Relaxed structures from a DFT study of interstitial H near the interface of amorphous Al2O3 on amorphous SiO2

They can include metastable forms and reference structures, such as a clean host or a free molecule. Learned potentials proposed many of the starting structures, and made any amorphous part.

A periodic cell (Al52HO148Si35, charge +1), relaxed in HSE06:
236
Lattice="11 0 0 0 11 0 0 0 24.3453" pbc="T T T"
Al 2.368 8.407 0.049
Al 5.351 1.008 0.13
Al 2.498 2.911 0.151
O 2.872 6.341 0.209
Si 7.115 7.419 0.266
O 1.041 1.959 0.383
Si 8.887 5.155 0.428
O 4.169 8.717 0.364
O 4.073 2.165 0.521
Al 5.994 4.825 0.601
O 2.345 10.29 0.608
Al 0.847 0.223 0.767
Al 10.513 2.812 0.862
O 9.461 1.527 1.212
O 7.642 4.357 1.165
O 6.058 6.549 1.197
Al 9.841 7.762 1.228
O 8.083 8.306 1.264
Al 3.809 10.033 1.599
O 5.129 0.196 1.739
O 9.552 6.038 1.653
O 1.856 7.99 1.702
O 2.636 3.704 1.778
Al 2.386 6.315 1.94
O 5.434 4.111 2.094
Al 4.169 2.951 2.188
O 10.919 3.554 2.412
O 0.608 10.865 2.519
Al 8.503 1.265 2.582
O 10.512 8.527 2.598
Al 7.41 9.095 2.839
O 7.486 10.838 2.792
Al 5.439 6.773 2.931
Al 1.25 9.194 2.867
Al 7.128 4.109 3.008
Al 10.32 5.151 3.003
O 1.2 5.539 2.978
O 5.815 8.453 2.992
O 7.083 2.271 3.111
Al 1.519 3.688 3.201
O 3.692 6.435 3.187
O 3.061 9.877 3.178
Al 5.921 0.863 3.256
O 4.407 1.987 3.637
O 8.756 4.384 3.707
Al 0.311 0.879 3.926
O 1.644 2.003 3.912
O 9.59 1.354 3.988
O 6.364 5.608 3.951
O 8.394 8.405 4.101
O 10.158 6.272 4.337
Al 10.193 8 4.327
O 2.771 4.064 4.442
O 0.965 8.567 4.515
Al 3.858 10.297 4.676
O 5.543 10.843 4.687
Al 3.034 5.752 4.762
Al 3.149 2.338 4.99
Al 9.405 2.383 5.413
O 10.867 3.323 5.426
Al 9.122 5.197 5.351
O 0.238 10.901 5.466
O 2.988 0.536 5.605
O 3.556 8.818 5.62
O 4.395 5.715 5.835
Al 6.213 5.942 5.772
Al 7.883 8.219 5.8
O 7.998 6.395 6.035
Al 1.872 8.34 5.955
O 8.377 3.656 6.082
O 1.992 6.599 6.103
O 7.967 10.039 6.131
Al 6.498 0.038 6.222
O 6.103 7.733 6.176
O 9.836 8.344 6.195
Al 9.686 10.442 6.44
Al 1.588 0.155 6.583
O 6.554 1.668 6.633
O 9.491 1.243 6.747
O 3.507 2.962 6.701
O 10.294 5.486 6.74
Al 4.727 8.536 6.884
Al 10.959 3.927 7.035
O 6.084 4.591 7.039
Al 7.108 3.171 7.158
Al 4.32 4.545 7.261
O 5.587 10.011 7.267
O 1.691 9.516 7.355
Al 9.824 6.94 7.588
O 1.27 1.438 7.727
O 1.524 4.234 7.702
Al 1.825 5.948 7.791
O 10.111 10.488 8.188
Al 10.504 1.311 8.332
Al 2.493 2.806 8.252
O 3.509 5.859 8.344
O 10.127 3.102 8.391
O 0.474 6.973 8.453
O 8.777 8.124 8.533
O 4 8.745 8.534
O 8.727 5.696 8.79
O 7.361 3.293 8.964
O 4.226 3.612 8.993
Al 2.427 9.379 9.003
Al 5.699 9.609 8.992
Al 8.928 9.722 9.225
Al 8.982 4.04 9.351
Al 7.777 7.006 9.413
O 7.304 10.373 9.354
O 6.222 7.894 9.595
O 5.043 0.076 9.776
Al 5.821 3.623 9.812
O 1.923 2.704 9.957
O 2.425 10.806 10.038
Al 3.674 5.273 10.115
O 10.822 1.017 10.187
O 1.736 5.441 10.216
Al 0.664 6.86 10.223
O 1.898 8.201 10.313
O 5.596 5.26 10.377
Al 6.656 0.624 10.547
Al 1.563 1.22 10.833
O 9.507 9.856 10.841
O 9.796 4.146 10.898
O 8.276 1.203 10.952
O 5.905 2.404 11.113
O 4.009 6.833 11.143
Al 5.838 6.909 11.096
Si 9.643 0.401 11.213
O 7.717 6.763 11.177
O 10.283 7.234 11.156
Al 4 10.792 11.152
Al 1.49 3.936 11.294
Si 2.905 7.933 11.61
O 3.301 4.134 11.69
O 3.773 9.225 11.935
O 5.804 10.916 12.004
O 3.073 0.926 12.123
Si 9.044 7.048 12.14
O 0.934 2.34 12.211
O 7.594 4.001 12.204
Si 9.182 4.271 12.387
Si 6.423 3.008 12.585
O 0.883 4.918 12.637
O 10.177 0.597 12.724
O 5.968 7.995 12.726
H 5.158 8.569 12.68
O 1.974 7.349 12.761
O 9.247 5.741 13.046
O 8.556 8.231 13.139
Si 10.771 1.983 13.326
O 5.31 3.933 13.305
Si 3.698 4.035 13.28
O 9.709 3.167 13.404
Si 6.1 0.323 13.543
O 6.838 1.762 13.534
Si 1.617 5.964 13.582
Si 3.241 1.102 13.751
Si 7.155 8.528 13.862
O 3.147 2.691 14.014
O 3.064 5.318 14.042
O 4.662 0.496 14.239
O 6.954 10.105 14.152
O 2.142 0.211 14.501
O 0.664 6.429 14.768
O 0.146 1.729 14.861
O 6.949 7.748 15.23
Si 1.052 0.639 15.627
Si 10.976 6.535 16.211
O 0.236 10.379 16.159
O 9.802 5.44 16.432
O 10.332 8.006 16.43
O 1.814 1.34 16.83
Si 6.838 7.845 16.861
O 1.142 6.301 17.282
O 5.377 7.299 17.252
Si 10.682 9.342 17.27
O 7.095 9.417 17.269
O 7.785 6.715 17.5
O 8.146 1.185 17.586
O 1.711 3.768 17.68
Si 8.831 5.512 17.738
O 8.181 4.012 17.926
O 3.209 8.353 17.941
O 9.432 9.975 18.046
Si 1.864 2.245 18.144
Si 7.956 10.593 18.065
Si 1.85 5.259 18.269
O 3.404 5.712 18.294
Si 4.202 7.129 18.32
O 0.713 8.984 18.439
Si 7.999 2.521 18.573
O 3.296 2.016 18.858
O 9.718 6.074 18.975
Si 2.198 9.008 19.012
O 0.743 1.74 19.217
O 6.515 2.282 19.208
O 2.592 10.527 19.276
O 7.256 10.759 19.521
O 1.082 5.254 19.7
O 9.044 2.438 19.828
Si 3.315 0.799 19.928
O 4.719 7.272 19.862
Si 6.319 0.948 20.131
O 4.817 0.403 20.211
Si 10.639 5.751 20.273
O 2.338 8.115 20.355
Si 0.794 1.417 20.822
O 9.695 4.709 21.054
Si 3.663 7.521 21.077
O 2.38 1.252 21.195
Si 9.561 3.14 21.21
O 10.976 0.124 21.304
O 10.956 6.845 21.38
O 6.624 1.322 21.639
O 0.055 2.628 21.581
O 3.374 6.194 21.933
O 4.296 8.628 22.063
O 9.913 8.988 22.12
O 8.539 2.842 22.418
Si 10.102 10.522 22.544
Si 10.99 7.876 22.609
O 8.675 0.241 22.727
Si 7.703 1.515 22.805
O 1.501 8.346 22.93
O 2.491 4.069 23.261
Si 3.426 5.365 23.316
Si 5.041 9.155 23.36
O 5.103 10.725 23.38
O 6.453 8.374 23.535
O 4.954 4.914 23.622
O 7.982 6.227 23.901
O 10.457 7.363 24.046
O 10.818 10.515 23.972
O 6.874 1.735 24.169
O 9.982 4.164 24.236

A periodic cell (Al52HO148Si35, net moment 1 μB), relaxed in HSE06:
236
Lattice="11 0 0 0 11 0 0 0 24.3453" pbc="T T T"
Al 5.356 1.007 0.126
Al 2.373 8.42 0.052
Al 2.497 2.909 0.15
O 2.873 6.341 0.214
Si 7.116 7.42 0.265
O 1.04 1.956 0.374
Si 8.882 5.154 0.422
O 4.174 8.719 0.36
O 4.076 2.165 0.511
Al 5.985 4.827 0.597
O 2.359 10.297 0.605
Al 0.855 0.221 0.766
Al 10.509 2.807 0.857
O 9.454 1.522 1.2
O 7.633 4.356 1.15
O 6.055 6.55 1.19
Al 9.841 7.76 1.235
O 8.084 8.307 1.261
O 9.546 6.036 1.645
Al 3.818 10.028 1.608
O 5.131 0.199 1.734
O 1.86 8.001 1.701
O 2.633 3.691 1.776
Al 2.382 6.323 1.944
O 5.428 4.109 2.084
Al 4.166 2.946 2.186
O 10.915 3.545 2.405
O 0.612 10.863 2.515
Al 8.503 1.265 2.579
O 10.515 8.526 2.603
Al 7.405 9.095 2.842
O 7.486 10.838 2.786
O 1.186 5.534 2.949
Al 5.429 6.777 2.93
Al 1.251 9.192 2.881
Al 7.123 4.112 3.003
Al 10.314 5.144 2.994
O 5.803 8.459 2.967
O 7.08 2.272 3.097
Al 1.513 3.687 3.2
O 3.683 6.437 3.192
O 3.064 9.879 3.182
Al 5.92 0.864 3.26
O 4.409 1.989 3.635
O 8.751 4.385 3.689
Al 0.314 0.877 3.927
O 1.647 2.001 3.904
O 6.36 5.609 3.932
O 9.594 1.357 3.977
O 8.388 8.394 4.092
O 10.161 6.266 4.324
Al 10.192 7.993 4.336
O 2.76 4.07 4.437
O 0.974 8.55 4.519
Al 3.859 10.289 4.688
O 5.542 10.838 4.682
Al 3.031 5.754 4.785
Al 3.148 2.34 4.992
Al 9.127 5.19 5.346
Al 9.406 2.38 5.411
O 10.863 3.333 5.405
O 0.243 10.895 5.455
O 2.985 0.535 5.601
O 3.559 8.807 5.62
O 4.406 5.71 5.824
Al 6.219 5.941 5.761
Al 7.889 8.215 5.803
O 7.997 6.389 6.005
Al 1.873 8.33 5.972
O 8.371 3.65 6.061
O 1.997 6.59 6.126
O 7.973 10.041 6.107
Al 6.503 0.032 6.224
O 6.105 7.73 6.163
O 9.833 8.344 6.182
Al 9.689 10.434 6.437
Al 1.587 0.151 6.587
O 6.564 1.669 6.603
O 9.497 1.239 6.735
O 3.524 2.962 6.687
O 10.293 5.484 6.726
Al 4.731 8.526 6.891
Al 10.975 3.931 7.021
O 6.096 4.592 7.015
Al 7.108 3.169 7.153
Al 4.337 4.548 7.267
O 5.599 9.998 7.259
O 1.688 9.515 7.35
Al 9.813 6.913 7.614
O 1.265 1.458 7.698
O 1.544 4.234 7.676
Al 1.839 5.944 7.846
Al 2.512 2.811 8.243
O 10.113 10.486 8.177
Al 10.506 1.317 8.326
O 3.543 5.872 8.329
O 10.124 3.113 8.369
O 0.46 6.964 8.456
O 8.755 8.123 8.51
O 3.995 8.752 8.52
O 8.712 5.704 8.747
O 7.358 3.305 8.952
O 4.254 3.62 8.973
Al 2.431 9.388 9.011
Al 5.704 9.608 8.999
Al 8.926 9.715 9.217
Al 8.977 4.055 9.333
O 7.313 10.389 9.323
Al 7.743 7.004 9.407
O 6.218 7.918 9.617
O 5.05 0.114 9.717
Al 5.831 3.653 9.832
O 1.931 2.725 9.933
O 2.422 10.86 9.965
Al 3.718 5.332 10.118
O 10.828 1.035 10.165
O 1.755 5.452 10.157
Al 0.678 6.878 10.235
O 1.895 8.209 10.294
O 5.616 5.293 10.388
Al 6.661 0.642 10.514
Al 1.574 1.238 10.807
O 9.52 9.871 10.822
O 8.286 1.22 10.91
O 9.764 4.158 10.882
O 5.917 2.41 11.102
O 7.778 6.747 11.135
O 4.002 6.865 11.11
Al 4.017 10.828 11.107
Si 9.646 0.416 11.19
Al 5.857 6.969 11.213
O 10.317 7.253 11.175
Al 1.523 3.956 11.265
Si 2.93 7.976 11.605
O 3.324 4.153 11.674
O 3.685 9.316 11.861
O 5.798 10.923 11.941
O 3.075 0.973 12.066
Si 9.054 7.074 12.14
O 0.937 2.365 12.18
O 7.586 3.983 12.24
Si 9.168 4.29 12.38
Si 6.432 2.962 12.598
O 0.908 4.95 12.591
O 10.182 0.622 12.698
O 1.99 7.369 12.748
O 6.014 7.765 12.775
O 9.26 5.75 13.038
O 8.579 8.244 13.142
Si 10.78 2.006 13.298
O 5.307 3.865 13.327
Si 3.704 4.029 13.269
O 9.729 3.195 13.393
Si 6.088 0.247 13.498
O 6.852 1.69 13.507
Si 1.643 5.982 13.552
Si 3.238 1.109 13.697
Si 7.079 8.411 13.786
O 3.111 2.693 13.991
O 3.073 5.313 14.03
O 6.891 10.015 14.109
O 4.651 0.507 14.185
O 2.133 0.216 14.447
O 0.15 1.741 14.837
O 0.689 6.413 14.758
H 3.753 8.56 15.011
O 7.021 7.724 15.248
Si 1.061 0.645 15.582
O 0.253 10.387 16.136
Si 10.997 6.532 16.191
O 9.817 5.446 16.433
O 10.362 8.005 16.419
O 1.829 1.339 16.794
Si 6.867 7.841 16.842
Si 10.699 9.35 17.242
O 1.153 6.296 17.279
O 5.409 7.286 17.265
O 7.098 9.417 17.285
O 7.808 6.729 17.542
O 8.159 1.189 17.577
O 1.709 3.76 17.676
Si 8.85 5.524 17.739
O 8.204 4.018 17.926
O 3.22 8.326 17.935
O 9.45 9.982 18.024
Si 7.969 10.591 18.048
Si 1.874 2.232 18.113
Si 1.863 5.253 18.259
O 3.422 5.693 18.287
Si 4.225 7.11 18.312
O 0.728 9 18.421
Si 8.019 2.524 18.559
O 3.307 2.01 18.831
O 9.747 6.065 18.982
Si 2.212 9 18.991
O 0.758 1.714 19.19
O 6.535 2.292 19.202
O 2.631 10.515 19.247
O 7.288 10.771 19.518
O 1.111 5.252 19.703
O 9.064 2.435 19.818
Si 3.336 0.793 19.9
O 4.717 7.257 19.865
Si 6.342 0.955 20.118
O 4.84 0.413 20.194
Si 10.666 5.742 20.276
O 2.339 8.124 20.349
Si 0.809 1.401 20.795
O 9.722 4.699 21.061
Si 3.66 7.521 21.071
O 2.395 1.234 21.168
Si 9.585 3.129 21.199
O 10.983 0.117 21.29
O 10.977 6.83 21.393
O 6.638 1.327 21.63
O 0.083 2.618 21.557
O 3.362 6.2 21.936
O 4.301 8.626 22.058
O 9.928 8.98 22.113
O 8.571 2.821 22.412
Si 10.114 10.516 22.533
Si 0.003 7.872 22.612
O 8.679 0.222 22.72
Si 7.716 1.505 22.798
O 1.512 8.348 22.931
O 2.488 4.07 23.262
Si 3.421 5.369 23.317
Si 5.044 9.155 23.355
O 5.111 10.725 23.372
O 6.456 8.375 23.531
O 4.952 4.917 23.612
O 7.985 6.233 23.894
O 10.834 10.519 23.959
O 10.467 7.373 24.053
O 6.881 1.728 24.157
O 9.978 4.162 24.232

A periodic cell (Al52HO148Si35, charge -1), relaxed in HSE06:
236
Lattice="11 0 0 0 11 0 0 0 24.3453" pbc="T T T"
Al 5.358 1.03 0.141
Al 2.373 8.466 0.06
Al 2.487 2.931 0.169
O 2.886 6.347 0.248
Si 7.11 7.428 0.285
O 4.18 8.73 0.347
O 1.026 1.979 0.384
O 4.063 2.174 0.515
Si 8.877 5.168 0.457
Al 5.985 4.838 0.628
O 2.396 10.328 0.59
Al 0.887 0.238 0.772
Al 10.492 2.824 0.885
O 9.413 1.552 1.199
O 7.632 4.369 1.184
O 6.049 6.561 1.211
Al 9.831 7.781 1.261
O 8.077 8.333 1.259
Al 3.853 10.028 1.624
O 5.144 0.228 1.747
O 9.537 6.058 1.674
O 1.864 8.038 1.701
O 2.625 3.701 1.79
Al 2.376 6.361 1.977
O 5.42 4.106 2.097
Al 4.156 2.951 2.2
O 10.893 3.567 2.426
O 0.621 10.882 2.508
Al 8.492 1.288 2.6
O 10.52 8.552 2.618
O 7.48 10.857 2.815
O 1.156 5.559 2.927
O 5.749 8.513 2.896
Al 7.377 9.114 2.852
Al 1.26 9.209 2.91
Al 7.115 4.135 3.042
Al 10.293 5.168 3.041
Al 5.407 6.816 2.96
O 7.071 2.291 3.127
Al 1.5 3.727 3.211
O 3.662 6.471 3.238
O 3.052 9.92 3.171
Al 5.915 0.88 3.308
O 4.396 2.004 3.651
O 8.738 4.418 3.732
Al 0.318 0.895 3.926
O 1.632 2.041 3.908
O 6.334 5.625 3.932
O 9.608 1.401 3.967
O 8.347 8.332 4.046
O 2.742 4.113 4.448
O 10.183 6.278 4.388
Al 10.198 8.019 4.352
O 1.017 8.512 4.52
Al 3.827 10.316 4.689
O 5.513 10.841 4.712
Al 3.022 5.784 4.866
Al 3.129 2.368 5.002
Al 9.408 2.401 5.42
O 10.837 3.406 5.428
Al 9.153 5.207 5.424
O 0.254 10.908 5.423
O 2.969 0.564 5.598
O 3.546 8.822 5.577
Al 6.227 5.949 5.77
Al 7.922 8.216 5.789
O 4.413 5.726 5.874
O 7.988 6.385 6.032
O 6.11 7.757 6.026
Al 1.876 8.33 6.017
O 8.372 3.651 6.103
O 9.825 8.525 6.072
O 7.916 10.051 6.086
O 2.005 6.595 6.236
Al 6.451 0.005 6.295
Al 9.657 10.391 6.406
Al 1.571 0.16 6.577
O 6.551 1.659 6.593
O 9.514 1.221 6.698
O 3.507 2.978 6.675
O 10.299 5.49 6.835
Al 4.765 8.528 6.809
O 6.101 4.589 7.03
Al 10.985 3.914 7.08
Al 7.088 3.151 7.165
Al 4.345 4.535 7.308
O 1.654 9.546 7.352
O 5.609 9.949 7.363
O 1.23 1.469 7.678
O 1.547 4.222 7.734
Al 1.866 5.927 8.009
Al 9.895 6.705 7.995
O 9.973 10.469 8.186
Al 10.472 1.264 8.305
Al 2.532 2.786 8.257
O 3.905 8.602 8.329
O 10.103 3.058 8.396
O 3.582 5.799 8.418
O 8.771 7.999 8.54
O 0.521 6.922 8.677
O 8.709 5.578 8.872
O 7.313 3.234 8.971
O 4.25 3.505 8.957
Al 2.493 9.388 8.991
Al 5.507 9.446 9.163
Al 8.866 9.609 9.25
Al 8.937 3.907 9.411
Al 7.685 6.9 9.41
O 6.136 7.693 9.528
O 7.209 10.107 9.522
O 5.134 0.364 9.559
O 2.471 10.95 9.83
O 1.916 2.683 9.942
Al 5.779 3.568 9.854
O 10.842 0.968 10.144
Al 3.715 5.318 10.212
O 1.803 5.394 10.201
O 1.95 8.342 10.332
Al 6.68 0.59 10.45
O 5.585 5.197 10.452
Al 0.868 6.918 10.582
O 8.308 1.191 10.747
O 4.236 9.223 10.739
Al 1.552 1.181 10.771
O 9.534 9.821 10.827
Al 4.085 10.96 10.889
O 9.714 4.019 10.951
Si 9.639 0.372 11.141
O 10.267 7.204 11.141
O 5.922 2.431 11.189
O 7.74 6.718 11.157
O 4.018 6.813 11.239
Al 5.838 6.919 11.214
Al 1.521 3.877 11.257
Si 3.121 8.158 11.566
O 3.316 4.061 11.695
O 5.774 10.969 11.902
O 3.04 0.773 12.067
Si 9.038 7.039 12.133
O 0.933 2.248 12.183
O 1.786 7.108 12.315
O 7.577 4.003 12.394
Si 9.171 4.25 12.452
O 0.823 4.763 12.616
O 10.073 0.611 12.677
Si 6.406 2.981 12.667
O 5.991 7.795 12.754
H 3.145 8.949 12.806
O 9.284 5.735 13.054
O 8.575 8.212 13.143
Si 10.754 1.947 13.29
Si 3.668 3.982 13.288
O 5.269 3.861 13.419
Si 1.568 5.919 13.42
Si 6.084 0.245 13.46
O 6.835 1.688 13.55
O 9.738 3.158 13.469
Si 3.233 1.017 13.681
Si 7.073 8.416 13.753
O 3.093 2.607 13.96
O 2.992 5.286 13.985
O 6.912 10.022 14.057
O 4.65 0.438 14.178
O 2.152 0.135 14.48
O 0.685 6.476 14.651
O 0.137 1.641 14.821
O 6.987 7.738 15.223
Si 1.077 0.601 15.589
Si 0.029 6.53 16.108
O 0.294 10.353 16.194
O 9.859 5.436 16.387
O 10.38 7.985 16.413
O 1.834 1.35 16.779
Si 6.877 7.839 16.815
O 1.206 6.277 17.174
O 5.429 7.294 17.281
Si 10.715 9.309 17.268
O 7.123 9.411 17.268
O 7.827 6.711 17.479
O 8.204 1.173 17.567
O 1.712 3.763 17.683
Si 8.886 5.523 17.689
O 8.25 4.011 17.892
O 3.234 8.326 17.949
O 9.465 9.946 18.046
Si 7.993 10.578 18.039
Si 1.879 2.232 18.101
Si 1.878 5.27 18.217
O 3.44 5.694 18.271
Si 4.242 7.11 18.319
Si 8.053 2.52 18.533
O 0.732 8.942 18.456
O 3.313 2.008 18.816
O 9.761 6.088 18.941
Si 2.223 8.991 19.008
O 0.768 1.71 19.181
O 6.562 2.29 19.162
O 2.629 10.514 19.241
O 7.294 10.767 19.499
O 1.123 5.325 19.659
O 9.084 2.437 19.802
Si 3.343 0.794 19.886
O 4.727 7.244 19.875
Si 6.358 0.961 20.092
O 4.852 0.423 20.171
Si 10.672 5.78 20.247
O 2.361 8.129 20.369
Si 0.82 1.412 20.789
O 9.738 4.714 21.012
Si 3.682 7.529 21.09
O 2.407 1.238 21.156
Si 9.601 3.146 21.178
O 10.985 0.139 21.292
O 10.958 6.854 21.388
O 0.103 2.643 21.536
O 6.663 1.341 21.598
O 3.384 6.222 21.971
O 4.324 8.661 22.043
O 9.932 9.007 22.122
O 8.584 2.844 22.386
Si 10.121 10.541 22.545
Si 10.994 7.885 22.626
O 8.689 0.252 22.729
Si 7.72 1.535 22.785
O 1.509 8.348 22.941
O 2.494 4.088 23.274
Si 3.432 5.384 23.353
Si 5.06 9.17 23.356
O 5.15 10.74 23.381
O 6.458 8.367 23.527
O 4.963 4.923 23.631
O 7.98 6.237 23.917
O 10.857 10.549 23.959
O 6.864 1.776 24.125
O 10.45 7.4 24.066
O 9.967 4.178 24.248
